When aniline adsorbed on amorphous HfO2 with 6.7 OH/nm² (1.19 nm² supercell) is calculated with r2SCAN+rVV10 (remark: one patch of a glass that a learned potential made), the shortest distance from the molecule's N to the surface's Hf is 2.45 Å, the shortest distance from the molecule's H to the surface's O is 1.93 Å and the net Bader charge of the adsorbed molecule is 0.05 e.